First-principles data

- GaSi3Sn4Bi4 [Cm]: MS-B86bl (remark: doubtful: it includes the strain energy of another functional's geometry) formation energy referenced to the I4mm phases of GaSnBi and SiSnBi 3.576 meV atom⁻¹